Simulation summary

gaseous P(OMe), name: methoxophosphorus by binary-encounter-Bethe (BEB) theory on G0W0 levels//ωB97X-D3(BJ) (remark: not checked against measurements) => electron energy at the peak of the ionization cross section 72 eV